First-principles data

At the SCAN level, SnAu₄Ag₄ [Imm2, no. 44] (remark: doubtful: it includes the strain energy of another functional's geometry) shows an energy of mixing from Au8Sn and Ag8Sn in the I4/mmm structure of -66.53 meV/atom.